Computed values

C10H13ClN2O3S in P21 / r2SCAN+rVV10 shifted to the HSE06 gap / zero-frequency electronic refractive index: 1.69 / high-frequency dielectric constant: 2.86 / refractive index at a wavelength of 589 nm: 1.72 / long-wavelength refractive-index anisotropy: 0.151 / optical birefringence at 589 nm: 0.175 / V-number: 31
Mn3O5(OH) in #8 / r2SCAN+U shifted to the HSE06 gap / zero-frequency electronic refractive index: 2.54 / high-frequency dielectric constant: 6.45 / refractive index at a wavelength of 589 nm: 2.83 / long-wavelength refractive-index anisotropy: 0.209 / optical birefringence at 589 nm: 0.470 / direct-transition absorption onset at α = 1 × 10⁴ cm⁻¹: 2.43 eV
Sr4Bi2O in I4/mmm / r2SCAN shifted to the HSE06 gap + SOC / zero-frequency electronic refractive index: 2.91 / high-frequency dielectric constant: 8.46 / refractive index at a wavelength of 589 nm: 3.30 / long-wavelength refractive-index anisotropy: 0.137 / optical birefringence at 589 nm: 0.297 / direct-transition absorption onset at α = 1 × 10⁴ cm⁻¹: 1.15 eV
Ti2O(PO4)2 in #2 / r2SCAN shifted to the HSE06 gap / zero-frequency electronic refractive index: 1.74 / high-frequency dielectric constant: 3.01 / refractive index at a wavelength of 589 nm: 1.77 / long-wavelength refractive-index anisotropy: 0.087 / optical birefringence at 589 nm: 0.097 / V-number: 26
AlAm3O6 in #36 / r2SCAN shifted to the HSE06 gap / zero-frequency electronic refractive index: 2.19 / high-frequency dielectric constant: 4.78 / refractive index at a wavelength of 589 nm: 2.36 / long-wavelength refractive-index anisotropy: 0.042 / optical birefringence at 589 nm: 0.066 / V-number: 5.6
ZnMoF6 in #12 / r2SCAN+U shifted to the HSE06 gap / zero-frequency electronic refractive index: 1.57 / high-frequency dielectric constant: 2.48 / refractive index at a wavelength of 589 nm: 1.59 / long-wavelength refractive-index anisotropy: 0.048 / optical birefringence at 589 nm: 0.055 / direct-transition absorption onset at α = 1 × 10⁴ cm⁻¹: 4.96 eV
PbCd2MnCl8 in #10 / r2SCAN+U+rVV10 shifted to the HSE06 gap / zero-frequency electronic refractive index: 1.93 / high-frequency dielectric constant: 3.72 / refractive index at a wavelength of 589 nm: 1.98 / long-wavelength refractive-index anisotropy: 0.049 / optical birefringence at 589 nm: 0.053 / V-number: 26
Rb2AuNpO6 in #139 / r2SCAN shifted to the HSE06 gap + SOC / zero-frequency electronic refractive index: 2.33 / high-frequency dielectric constant: 5.44 / refractive index at a wavelength of 589 nm: 2.82 / long-wavelength refractive-index anisotropy: 0.558 / optical birefringence at 589 nm: 1.149 / direct-transition absorption onset at α = 1 × 10⁴ cm⁻¹: 2.10 eV
CaMnInCl5 in #15 / r2SCAN+U+rVV10 shifted to the HSE06 gap / zero-frequency electronic refractive index: 1.80 / high-frequency dielectric constant: 3.23 / refractive index at a wavelength of 589 nm: 1.84 / long-wavelength refractive-index anisotropy: 0.035 / optical birefringence at 589 nm: 0.037 / V-number: 25
C16H32N6NiO14 in #2 / r2SCAN+rVV10 shifted to the HSE06 gap / zero-frequency electronic refractive index: 1.67 / high-frequency dielectric constant: 2.80 / refractive index at a wavelength of 589 nm: 1.71 / long-wavelength refractive-index anisotropy: 0.246 / optical birefringence at 589 nm: 0.276 / V-number: 29
Cs2UF8 in #44 / r2SCAN shifted to the HSE06 gap + SOC / zero-frequency electronic refractive index: 1.61 / high-frequency dielectric constant: 2.58 / refractive index at a wavelength of 589 nm: 1.64 / long-wavelength refractive-index anisotropy: 0.045 / optical birefringence at 589 nm: 0.050 / V-number: 25
KNa2Ag2Br5 in C2/m / r2SCAN+rVV10 shifted to the HSE06 gap / zero-frequency electronic refractive index: 1.86 / high-frequency dielectric constant: 3.45 / refractive index at a wavelength of 589 nm: 1.90 / long-wavelength refractive-index anisotropy: 0.022 / optical birefringence at 589 nm: 0.025 / V-number: 29
K2HgSn in #63 / r2SCAN shifted to the HSE06 gap / zero-frequency electronic refractive index: 3.65 / high-frequency dielectric constant: 13.3 / refractive index at a wavelength of 589 nm: 4.30 / long-wavelength refractive-index anisotropy: 0.862 / optical birefringence at 589 nm: 3.193 / direct-transition absorption onset at α = 1 × 10⁴ cm⁻¹: 0.55 eV
InRhF6 in #148 / r2SCAN shifted to the HSE06 gap / zero-frequency electronic refractive index: 1.64 / high-frequency dielectric constant: 2.70 / refractive index at a wavelength of 589 nm: 1.67 / long-wavelength refractive-index anisotropy: 0.018 / optical birefringence at 589 nm: 0.021 / V-number: 37
C18H18N2O8 in #2 / r2SCAN+rVV10 shifted to the HSE06 gap / zero-frequency electronic refractive index: 1.72 / high-frequency dielectric constant: 2.96 / refractive index at a wavelength of 589 nm: 1.76 / long-wavelength refractive-index anisotropy: 0.311 / optical birefringence at 589 nm: 0.347 / V-number: 27
Rb3Li2PuF9 in P-3m1 / r2SCAN shifted to the HSE06 gap / zero-frequency electronic refractive index: 1.47 / high-frequency dielectric constant: 2.16 / refractive index at a wavelength of 589 nm: 1.48 / long-wavelength refractive-index anisotropy: 0.026 / optical birefringence at 589 nm: 0.027 / V-number: 87